- Hf3Zr2S9Se in P3m1, neutral S vacancy (site 2 of 9), 45-atom cell: rVV10 (remark: doubtful: the moment doesn't fit the electron count, so bands are partly filled on this k-mesh) net spin moment of the cell 1.558 μB, largest spin moment on one atom 0.236 μB
- TaNb2CN2 in P-6m2, Cl substituting for N (next to 3 Nb and 3 Ta), 1 in 16: HSE06 density of states within about 0.4 eV of the Fermi level 0.226 states/eV per atom
- Mg2NiSi in P63/mmc, (11-20) surface, 10.2 Å film: GGA-PBEsol surface energy 1.19 J/m2
- SrMgRh4 in F-43m: r²SCAN density of states within about 0.4 eV of the Fermi level 1.020 states/eV per atom
- Zr5Ti3N8 in P4/mmm, no. 123, niobium replacing zirconium (site 3 of 3), 20% Nb substitution: r²SCAN density of states within about 0.4 eV of the Fermi level 0.378 states/eV per atom
- Nb3B2 in P4/mbm, no. 127, manganese replacing niobium (12-fold site), 2.78% Mn substitution: SOGGA density of states within about 0.4 eV of the Fermi level 0.322 states/eV per atom
- Ni4AlGe in Pmc2_1, no. 26, indium replacing aluminum, on 1 of 4 sublattice sites: OFR2 density of states within about 0.4 eV of the Fermi level 0.556 states/eV per atom
- Ni6AuZn5 in P2/m, no. 10, neutral zinc vacancy defect (next to 2 Au, 8 Ni and 2 Zn), 24 atoms per supercell: r²SCAN density of states within about 0.4 eV of the Fermi level 0.588 states/eV per atom
- In4Al2N3AsP2 in R3, no. 146: PET-OMat-S (machine-learned potential) shear modulus (Hill average) 26.23 GPa, Young's modulus (Hill average) 70.88 GPa, elastic constant C11 100.5 GPa, elastic constant C12 64.37 GPa, elastic constant C13 57.04 GPa, elastic constant C33 170.0 GPa
- Zr3RhCo2Ga3 in P-62m, no. 189: GGA-PBEsol bulk modulus 164 GPa
- ScRhCu2 in P4/mmm, no. 123, neutral antisite rhodium on the copper sublattice, 32 atoms per supercell: GGA-PBEsol density of states within about 0.4 eV of the Fermi level 0.186 states/eV per atom
- NbAu4Ag in P4/mmm: r²SCAN density of states within about 0.4 eV of the Fermi level 0.470 states/eV per atom
- CsNaGeF6 in C2: r²SCAN onset of strong absorption (10 per μm) 8.063 eV, reflectance at 589 nm 2.524 %, refractive index at 589 nm 1.378, extinction coefficient at 589 nm 0.000, refractive index at 193 nm 1.478, extinction coefficient at 193 nm 0.000
- Zr5AlC2 in P-6m2, no. 187, neutral carbon vacancy defect, 32 atoms per supercell: HSE06 density of states within about 0.4 eV of the Fermi level 0.413 states/eV per atom
- IrAl3 in P6_3/mmc, no. 194: rMS-RPBEl volume 15.5 Å³/atom
- cubic double perovskite Ba2CaReO6, rubidium replacing barium, on 1 of 8 sublattice sites: r²SCAN density of states within about 0.4 eV of the Fermi level 0.423 states/eV per atom